{"formula": "hexagonal Ni₂SbTe(101̄1) surface", "sg": "P6̄m2, no. 187", "case": "spin-unpolarized", "xc": "r2SCAN", "surface energy γ [J m⁻²]": 0.66}
{"formula": "cubic barium bismuth oxide(311) surface", "sg": "Fm3̄m, no. 225", "xc": "r2SCAN", "remark": "perhaps lowered by a distortion", "surface energy γ [J m⁻²]": 0.62}